crystal & symmetry & system & method & remark & result & observed \\
\hline
rhombohedral LaZrBr2 & R3m, No. 160 & freestanding sheet, 1 layer & vdW-DF-C09 & doubtful & E_vac − E_F 4.24 eV & - \\
orthorhombic W2MoSi6 (0 0 1) & C222, No. 21 & 6.6 Å film & HSE06 & - & E_vac − E_F 4.43 eV & - \\
hexagonal RbMnBr3 & P63/mmc, No. 194 & - & PBE & - & largest atomic spin magnetic moment 4.303 Bohr magnetons & ordered moment = 3.6 μB (CsNiCl3 type, for Mn, extrapolated to 0 K, neutron diffraction) \\
tetragonal GeSiO4 & I-4, No. 82 & aluminum dopant on a silicon site, under +2.25% of biaxial strain in the (001) plane, 1 in 4 & r2SCAN & - & calculated max. energy gap near E_F 4.910 eV; calculated HOMO-LUMO gap 0.000 eV & - \\
orthorhombic Ni6CuIn3Au2 & Pmm2, No. 25 & - & PBE & doubtful: it includes the strain energy of another functional's geometry & formation energy referenced to the Pmm2 phases of Ni6CuIn5 and Ni6CuAu5 -5.842 meV atom⁻¹ & - \\
Al6As4SbP & Cm & - & PET-OMat-S (machine-learned potential) & - & bulk modulus B_0 65 GPa & - \\
cubic Cs3TeF & Pm-3m, No. 221 & - & HSE06@PBE & - & calculated max. energy gap near E_F 2.837 eV; calculated HOMO-LUMO gap 2.837 eV & - \\
monoclinic Nb2O5 & P21/m, No. 11 & - & HSE06@PBE & - & calculated band gap 4.61 eV & Nb2O5 (amorphous): band gap = 3.4 eV \\
GeSi2C2Sn & P3m1 & - & PBE & - & electronic density of states near the Fermi level (within about 0.4 eV) 0.116 states/eV per atom & - \\
trigonal SnSSe & P3m1, No. 156 & freestanding sheet, 4 layers & PBE+D3(BJ) & doubtful & conduction band minimum below the vacuum level 5.54 eV & - \\
LaSc2S4I & P4/mmm & neutral Sc vacancy, 32-atom cell & r2SCAN & doubtful & total magnetization of the cell 0.000 Bohr magnetons; largest atomic spin magnetic moment 0.000 Bohr magnetons & - \\
rutile HfO2 (1 1 0) & P42/mnm, No. 136 & 10.1 Å film & LDA & - & ionisation energy 7.25 eV & - \\